We ran HSE12s on Pd2PtIn3 in P-3m1 and found that its calculated band gap is 0.00 eV.